Simulation summary

PET-MAD-S 1.6 (machine-learned potential) run on InGaAlPAs2 (space group Pm) finished: K0 = 66 GPa
GGA-PBEsol run on KY2AgO4 (space group C2/m) finished: K0 = 98 GPa
PBE+D3(BJ) run on Cu2 S2 Se2 W1 (space group Cmm2) finished: K0 = 30 GPa
PBEsol+D3(BJ) run on lithium hydride (LiH) (space group Fm-3m) finished: K0 = 41 GPa [observed: bulk modulus 33.6 GPa (polycrystal, 298 K, isothermal, 7Li isotope, Murnaghan fit, static compression)]
GGA-PBEsol run on ordered Mg0.8Zn0.2O (space group C2/m) finished: K0 = 163 GPa
PET-OMat-S+D3(BJ) (machine-learned potential) run on Bi1 S3 Sb3 Te3 (space group Cm) finished: K0 = 34 GPa
GGA-PBE run on I1 Li1 O1 Pb1 (space group C2/m) finished: K0 = 17 GPa
PET-OMat-S+D3(BJ) (machine-learned potential) run on Sb4SSeTe4 (space group Pm) finished: K0 = 33 GPa
PET-OMat-S (machine-learned potential) run on cesium barium lead bromide (Cs8BaPbBr12) (space group R-3) finished: K0 = 9 GPa
PET-OMAD-S+D3(BJ) (machine-learned potential) run on Al5P4As (space group I-4) finished: K0 = 84 GPa
GGA-PBEsol run on ordered Al0.5Ga0.5BP2 (space group P-42m) finished: K0 = 116 GPa
MACE-MPA-0 (machine-learned potential) run on cobalt platinum nickel silicide (CoPt2NiSi2) (space group R3m) finished: K0 = 180 GPa